When a pair of neutral Cr and Pb atoms in vacuum (lowest electronic state found, spin-unrestricted) is calculated with scalar-relativistic Hartree-Fock (remark: unlike r2SCAN's), the net number of unpaired spins (2.4 Å apart) is 8.
When N_{O}–S_{O} in α-quartz SiO₂ (charge +1, atom: Si with 3 O at 1.59 to 1.61 Å and 1 S at 2.29 Å, 2.3 Å from the defect) is calculated with PBEsol ΔSCF on r2SCAN geometries (remark: such values missed their lab check; the frozen core may make Si's shifts 10 to 20% too large), the core-level Si 2p binding-energy shift (relative to the perfect crystal) is 0.94 eV.
When an O atom (bonded to 1 In, 1 Ga and 2 Zn at 1.89 to 2.30 Å) in am-InGaZnO₄ (defect-free, quenched sample 3) is calculated with DFT (r2SCAN) (remark: such values missed their lab check; a learned potential made the glass), the quadrupole coupling C_Q of ¹⁷O is 3.03 MHz and the field-gradient asymmetry η is 0.27.
When O vacancy near the amorphous Al₂O₃/amorphous InGaZn₄O₇ interface (6.4 Å into the amorphous InGaZn4O7 from interface 1, at a site bonded to 1 Ga + 1 In + 2 Zn) is calculated with HISS (remark: one site in one model; a metastable level in HSE06; the glass itself may hold the carrier; not converged with the cell's size; a lower structure may be missing; the same calculation in HSE06 missed its lab check), the transition level above valence band of amorphous InGaZn4O7 (+2/+1) is 2.94 eV.
When the fcc Ir Σ11[11̄0](995)/(3̄ 3̄ 13) ATGB is calculated with DFT (r2SCAN) (remark: not checked against measurements), the work of separation is 4.74 J/m².
When an ordered monolayer of the carboxylic acid C5H10O2 (R-COOH → RCOO* + ½ H2, R = butyl) on bare Co(0001) (5.44 molecules per nm², 2 per cell) is calculated with r2SCAN+rVV10 on rev-vdW-DF2 geometries (remark: not checked against measurements; uncertain by about 0.2 μB), the change in the ferromagnetic slab's spin moment on coating is 0.2 μB per molecule.
When sphalerite-type GaN with La occupying 4.17% of the cation sublattice (stress-free, one quasi-random Ga46La2N48 cell) is calculated with r2SCAN+rVV10, the effective coordination number of Ga is 4.0, the mean bond length of Ga is 1.951 Å, the effective coordination number of La is 4.0, the mean bond length of La is 2.305 Å, the effective coordination number of N is 3.9 and the mean bond length of N is 1.953 Å.
We ran transition-state theory on optB88-vdW//r2SCAN+rVV10 on the reaction O-H* + HfCp2Me2 → O-Hf(C5H5)Me2* + CpH (HfCp2Me2 = bis(cyclopentadienyl)dimethylhafnium) on amorphous Al₂O₃ with 7.2 OH per 100 Å² of surface (1.11 nm² cell, gas at 10 Pa) (remark: r2SCAN+rVV10 missed its lab check on sticking probabilities; a lower path may exist; includes a surface proton's move; one patch of a glass that a learned potential made; the slab has a lower form; with estimated vibrations) and found that its log10 of the net rate per site in s⁻¹, ignoring competing reactions (150 °C) is 1.9, its log10 of the net rate per site in s⁻¹, ignoring competing reactions (250 °C) is 1.0, its log10 of the net rate per site in s⁻¹, ignoring competing reactions (350 °C) is 0.4 and its log10 of the net rate per site in s⁻¹, ignoring competing reactions (450 °C) is 0.0.
We ran transition-state theory on rev-vdW-DF2//r2SCAN+rVV10 on the etch step (*Si)3SiF + H2O(g) → (*Si)2SiF(OH) + *SiH (H2O breaking the Si-Si back bond) on Si(111), with one F on each top Si atom (1.15 nm² cell) (remark: r2SCAN+rVV10 missed its lab check on barriers) and found that its log10 of the rate of crossing the barrier in s⁻¹ (from the gas at 1 Torr, per free site, 25 °C) is -16.5, its log10 of the rate of crossing the barrier in s⁻¹ (from the gas at 1 Torr, per free site, 250 °C) is -8.5, its log10 of the rate of crossing the barrier in s⁻¹ (from the gas at 1 Torr, per free site, 600 °C) is -4.1, its log10 of the rate constant of crossing the barrier in s⁻¹ (from the adsorbed state, 25 °C) is -9.9 and its log10 of the rate constant of crossing the barrier in s⁻¹ (from the adsorbed state, 250 °C) is -0.8.
When an isolated Co atom on suspended defect-free single-layer 2H-WSe₂, strained 6% biaxially in tension is calculated with HSE06+rVV10 on r2SCAN+rVV10 geometries (remark: not checked against measurements; may not be converged; assumes that the spin changes freely), the barrier to pass through the sheet from its deepest site is 1.33 eV.
When the aqueous oxidation of the Ge-Ge bond of Ge(SiH3)2(OH)-GeH3 (a cluster model of SiGe) by HO2⁻ (3 further explicit waters, etchant at 1 mol/L, one-step oxidation) is calculated with LC-ωPBE-D3(BJ)/SMD//B3LYP-D4 (remark: this method missed its lab check; the change with temperature is unreliable; ωB97M-V's barriers for Ge and SiGe are far above those from measured etch rates), the log10 of the Eyring rate per bond in s⁻¹ (80 °C, 1 mol/L of etchant) is -4.2.
When co-substituted orthorhombic HfO₂ (space group Pbcn, No. 60) with cation-site occupancies of 6.25% Gd and 3.12% Ce and 1.56% of the O sublattice unoccupied to balance the charge (stress-free, one quasi-random Hf29Gd2CeO63 cell) is calculated with r2SCAN+rVV10, the effective coordination number of Gd is 6.3, the mean bond length of Gd is 2.313 Å, the effective coordination number of Hf is 5.7, the mean bond length of Hf is 2.076 Å, the effective coordination number of Ce is 6.3 and the mean bond length of Ce is 2.268 Å.
When C on Si's site in beta-Si3N4 (space group P63/m) (neutral) is calculated with hybrid DFT (HSE06) (remark: its small supercell probably lowers the symmetry), the on-site force constant of C (softest direction) is 27.0 eV/Å², the on-site force constant of C (intermediate direction) is 29.2 eV/Å² and the on-site force constant of C (stiffest direction) is 30.5 eV/Å².
We ran RPBE//rev-vdW-DF2 on cyclo[CH(SiH)CHCHCHCH] adsorbed on Si-terminated NbSi2(10-12) (remark: the same calculation in rev-vdW-DF2 missed its lab check) and found that its formation energy (against SiH4(g), CH4(g) and H2(g)) is 6.33 eV.
When Va_{Ga}–Va_{O} in beta-Ga₂O₃ (charge 0, spin 1/2, on the Ga site with 4 O at a mean 1.84 Å and the O site with 3 Ga at a mean 1.91 Å, about Cs symmetry, nucleus: Ga with 6 O at 1.91 to 2.14 Å, 1.98 Å from the atom with the most spin, mean of 2 alike) is calculated with PBEsol on HSE06 geometries, the quadrupole coupling eQVzz/h of ⁶⁹Ga is 12.9 MHz and the net spin on the atom (in its Voronoi cell) is -0.006 electrons.
We ran RPBE ΔSCF on r2SCAN+rVV10 geometries on a surface Ti atom (bonded to 5 N, and to N of the adsorbate; 0.1 Å below the adsorbate-free surface's top heavy atom) beside intact adsorbed aniline on bare TiN(100) (coverage 0.86 per nm²) (remark: its lab check passed, but had no case like this) and found that its core-level Ti 2p3/2 binding-energy shift (relative to the substrate's own line) is 0.07 eV.
We ran r2SCAN+rVV10 on rev-vdW-DF2 geometries on an ordered monolayer of the alcohol C4H10O (R-OH → RO* + H*, R = butyl, H* on a surface anion) on clean (1̄11) surface of monoclinic HfO₂ (4.58 molecules per nm², 2 per cell) (remark: not checked against measurements; protons moved, so the layer isn't quite the equation's product) and found that its reaction energy per molecule (from the uncoated surface and the gas, negative if favourable) is -1.85 eV.
When As_{N}–Va_{N} in Ga1 N1 (charge -1, atom: As with 4 Ga at 2.27 to 2.33 Å, part of the defect) is calculated with HSE06 ΔSCF on r2SCAN geometries (remark: such values missed their lab check), the core-level As 3d binding-energy shift (relative to As on Ga's site at charge +2) is -5.40 eV.
When adsorbed CH₃CH(CH₃)C(CH₃)CH₃ on Ru(0001) is calculated with rev-vdW-DF2 (remark: some starts fell apart, so it may be short-lived), the shortest bond from adsorbate C to surface Ru is 2.20 Å, the longest C-C bond length within the adsorbate is 1.55 Å and the C-H bond length within the adsorbate is 1.15 Å.
When the formation of the GeH(CF₃)⁺/H⁻ ion pair in electron collisions with free GeH₂(CF₃) molecules is calculated with ωB97M-V//ωB97X-D3(BJ) (remark: not checked against measurements), the thermochemical threshold energy at 0 K is 10.90 eV.
When the process ZnBr(g) + e⁻ → Zn⁺(g) + Br(g) + 2e⁻ is calculated with B2GP-PLYP-D3(BJ)//ωB97X-D3(BJ) (remark: not checked against measurements), the thermochemical threshold energy at 0 K is 10.91 eV.
We ran DFT (r2SCAN) on an O atom (bonded to 1 In and 2 Zn; to 1 In and 3 Zn without the defect; 1.70 Å from the defect) at an O vacancy holding two H (charge +2; as one H on metal and a hydroxyl; the missing O was bonded to 2 In and 2 Zn; nearest metals Zn at 1.9 Å, In at 2.0 Å, In at 2.3 Å, Zn at 3.0 Å and Zn at 3.5 Å) in amorphous In-Zn oxide (In:Zn = 1:2) (remark: such values missed their lab check; a learned potential made the glass) and found that its quadrupole coupling C_Q of ¹⁷O is 4.60 MHz and its field-gradient asymmetry η is 0.40.
We ran harmonic transition-state theory on RPBE//rev-vdW-DF2 on Ta(CH₃)Cl₂* → TaCl₂* + CH₃* on Si-terminated TaSi₂(101̄2) (remark: the surface itself rearranges) and found that its log10 of the forward rate constant in s⁻¹ (200 °C) is 7.1, its log10 of the forward rate constant in s⁻¹ (300 °C) is 8.2 and its log10 of the forward rate constant in s⁻¹ (400 °C) is 9.0.
When a free-standing (111) slab of polar orthorhombic (Pca21) ZrO₂ with 5 cation layers (polar axis c, with 2 × (O replaced by NH) on each face per 46 Å² cell) is calculated with r2SCAN+rVV10 (remark: not checked against measurements; includes the effect of the field from its faces' net charge), the excess stress per face along the cell's 7.17 Å edge (positive if tensile) is 2.17 N/m, the excess stress per face perpendicular to the cell's 7.17 Å edge (positive if tensile) is 2.77 N/m and the magnitude of the shear excess stress per face along the cell's 7.17 Å edge is 0.19 N/m.
When the gas-phase dissociative ionization e⁻ + Mo(CO)5(N2) → Mo(CO)4(N2) + CO⁺ + 2 e⁻ is calculated with B2GP-PLYP-D3(BJ)//ωB97X-D3(BJ) (remark: not checked against measurements), the thermochemical threshold energy at 0 K is 15.74 eV.
When the removal of one surface atom as GaF3(g) on initially bare GaAs(110), after adsorbing 6.7 HF per nm² (1.35 nm² cell) is calculated with rev-vdW-DF2//r2SCAN+rVV10 (remark: not checked against measurements; an upper bound), the removal energy (at the easiest site found, with any ligands taken from the surface) is 2.42 eV.
When the gas-phase ligand-exchange reaction SiH₂Cl₂ + Al(C₂H₅)₃ → SiHCl₂CH₂CH₃ + AlH(C₂H₅)₂ is calculated with transition-state theory with Eckart tunneling on ωB97M-V//ωB97X-D3(BJ) (remark: not checked against measurements), the log10 of the rate constant in cm³ molecule⁻¹ s⁻¹ (100 °C, high-pressure limit) is -24.6, the log10 of the rate constant in cm³ molecule⁻¹ s⁻¹ (200 °C, high-pressure limit) is -22.8, the log10 of the rate constant in cm³ molecule⁻¹ s⁻¹ (300 °C, high-pressure limit) is -21.5 and the log10 of the rate constant in cm³ molecule⁻¹ s⁻¹ (400 °C, high-pressure limit) is -20.6.
When gaseous IrOI⁻ (doublet, anion of: iodooxoiridium) is calculated with ωB97M-V//ωB97X-D3(BJ) (remark: a ground state's spin is unsure), the electronic energy of the quartet relative to the doublet is -0.02 eV.
We ran ωB97M-V//ωB97X-D3(BJ) on the gas-phase dissociative electron attachment e⁻ + CoF(CO)3 → Co(CO)3⁻ + F (remark: not checked against measurements; far from the other functionals; the double hybrid and the other functionals disagree; a ground state's spin is unsure) and found that its thermochemical threshold energy at 0 K is 3.07 eV.
When TaI₃ on the Al-terminated (110) surface of Al₃Ta is calculated with rev-vdW-DF2 (remark: this method missed its lab check), the adsorption energy (negative if bound) is -4.72 eV and the formation energy (against Ta(s), HI(g) and H2(g)) is -4.30 eV.
When the reaction [C6H6N]* + Ru(tmm)(CO)3 → [C6H6N]Ru(tmm)(CO)2* + CO (Ru(tmm)(CO)3 = tricarbonyl(trimethylenemethane)ruthenium) at a full inhibitor layer of aniline (bound by aniline + OH* → C6H6N* + H2O; 3.9 per nm²), less one molecule per cell, on amorphous Ta₂O₅ with 4.7 OH per 100 Å² of surface (1.27 nm² cell) is calculated with HSE06-D3(BJ)//r2SCAN+rVV10 (remark: not checked against measurements; one patch of a glass that a learned potential made; the slab has a lower form), the reaction energy (from the separated reactants to the adsorbed products) is 1.38 eV and the reaction energy (from the separated reactants to the separated products) is 1.53 eV.
We ran DFT-LDA on Co substituting for Al at the Σ5 (310)[001] symmetric tilt grain boundary in CsCl-type RuAl (3.55 solute atoms per nm²) and found that its magnetic moment of the Co solute is 0.96 μB.